DFT results

r2SCAN predicts that HfN3TiV in P3m1, No. 156 (remark: doubtful) has a density of states within about 0.2 eV of the Fermi level of 0.489 states/eV per atom. HSE06 gives ordered KTa0.5Nb0.5O3 in R3m, No. 160 (-0.75% (0001) biaxial strain) a calculated smallest direct gap of 3.544 eV.